Computed values

α-Al2O3 (R-3c, no. 167), Cl-on-O substitution adjacent to the O vacancy, most stable configuration of each charge state / DD-r2SCAN (remark: the supercell may bias an open shell's anisotropy; not checked against measurements) / slope of the formation energy with tensile biaxial strain in the (001) plane (charge 0): -366 meV/% / slope of the formation energy with tensile strain under uniaxial stress along [100] (charge 0, minimum over orientations): -157 meV/% / slope of the formation energy with tensile strain under uniaxial stress along [100] (charge 0, maximum over orientations): -85 meV/%
alpha-quartz SiO2 (P3221, no. 154), Pd-on-Si substitution, most stable configuration of each charge state / r2SCAN (remark: the supercell may bias an open shell's anisotropy; not checked against measurements) / slope of the formation energy with tensile biaxial strain in the (001) plane (charge -1, Fermi level at the valence band top): -83 meV/% / slope of the formation energy with tensile strain under uniaxial stress along [100] (charge -1, Fermi level at the valence band top, minimum over orientations): -45 meV/% / slope of the formation energy with tensile strain under uniaxial stress along [100] (charge -1, Fermi level at the valence band top, maximum over orientations): -14 meV/%
monoclinic HfO2 (P21/c, no. 14), Cu-on-Hf substitution, most stable configuration of each charge state / DD-r2SCAN (remark: the spin is unsure; the supercell may bias an open shell's anisotropy; not checked against measurements) / slope of the formation energy with tensile biaxial strain in the (001) plane (charge -1, Fermi level at the valence band top): 87 meV/% / slope of the formation energy with tensile strain under uniaxial stress along [100] (charge -1, Fermi level at the valence band top): -31 meV/%
MgO (Fm-3m, no. 225), Sc-on-Mg substitution, most stable configuration of each charge state / HSE06 (remark: the supercell may bias an open shell's anisotropy; not checked against measurements) / slope of the formation energy with tensile biaxial strain in the (001) plane (charge 0, minimum over orientations): -120 meV/% / slope of the formation energy with tensile biaxial strain in the (001) plane (charge 0, maximum over orientations): -75 meV/% / slope of the formation energy with tensile strain under uniaxial stress along [110] (charge 0, minimum over orientations): -57 meV/% / slope of the formation energy with tensile strain under uniaxial stress along [110] (charge 0, maximum over orientations): -36 meV/%
InGaZnO4 (P2/m, no. 10), Li-on-Zn substitution adjacent to a Zn antisite on the Ga site, cation-ordered cell, minimum-energy defect configuration for every charge state / HSEsol (remark: the supercell may bias an open shell's anisotropy; not checked against measurements) / slope of the formation energy with tensile biaxial strain in the (001) plane (charge +1, Fermi level at the valence band top): 9 meV/% / slope of the formation energy with tensile strain under uniaxial stress along [100] (charge +1, Fermi level at the valence band top): 0 meV/%
beta-Ga2O3, Mn-on-Ga substitution, most stable configuration of each charge state / DD-r2SCAN (remark: the supercell may bias an open shell's anisotropy; not checked against measurements) / slope of the formation energy with tensile biaxial strain in the (001) plane (charge -1, Fermi level at the valence band top): -142 meV/% / slope of the formation energy with tensile strain under uniaxial stress along [100] (charge -1, Fermi level at the valence band top): -30 meV/%
beta-Si3N4, Mg-on-Si substitution adjacent to interstitial O, most stable configuration of each charge state / HSE06 (remark: the supercell may bias an open shell's anisotropy; not checked against measurements) / slope of the formation energy with tensile biaxial strain in the (001) plane (charge -1, Fermi level at the valence band top): -255 meV/% / slope of the formation energy with tensile strain under uniaxial stress along [100] (charge -1, Fermi level at the valence band top, minimum over orientations): -102 meV/% / slope of the formation energy with tensile strain under uniaxial stress along [100] (charge -1, Fermi level at the valence band top, maximum over orientations): -58 meV/%